DFT results

Q: What does G₀W₀@r²SCAN (with r²SCAN's spin-orbit coupling added) give for GaIn$_{2}$LiSb$_{2}$Te$_{2}$ (P$\bar{4}$m2, No. 115)?
A: The calculated min. direct gap (G0W0, incl. SOC) is 0.87 eV and the calculated offset of the smallest direct gap above the band gap in G0W0 with SOC is 0.00 eV.

Q: What does r2SCAN give for ordered Hf$_{0.125}$Ti$_{0.875}$ (P$\bar{6}$m2, No. 187)?
A: The formation energy is 0.0 eV per atom.

Q: What does RPBE give for the (0 0 1) face of Mo$_{12}$C (P4/nmm, No. 129) (slab: large)?
A: The E$_{ad}$ of H using RPBE is -0.19 eV, the RPBE-calculated adsorption energy E$_{ads}$ for CO is -1.09 eV and the RPBE adsorption energy of H relative to that of CO is 0.90 eV.

Q: What does r2SCAN give for Bi$_{13}$InPd$_{7}$ (R3, No. 146)?
A: The shear modulus is 21 GPa and the Young's modulus (Y) is 58 GPa.

Task: estimate the r2SCAN result for Ga$_{11}$Os$_{20}$Hf$_{14}$ (I4/m, No. 87).
Answer: volume 16 Å³ per atom

Task: estimate the r2SCAN result for Al$_{20}$Hf$_{2}$Ba (Fd$\bar{3}$m, No. 227).
Answer: formation energy -0.1 eV per atom

Q: What does r2SCAN give for the (01$\bar{1}$2) face of Ni$_{2}$Mg$_{3}$ (P$\bar{3}$m1, No. 164) (without spin polarization)?
A: The surface energy per unit area is 1.1 J m-2.

Q: What does r2SCAN give for Nb$_{8}$Li$_{23}$O$_{32}$ (Cm, No. 8)?
A: The density is 3.94 g cm⁻³, the E$_{hull}$ (compound itself excluded from the hull) is 29 meV per atom and the cohesive energy per atom is 5.42 eV per atom.